* Ga3Pr5 (I4/mcm): r²SCAN crystallographic density Dx 6.66 g/cm3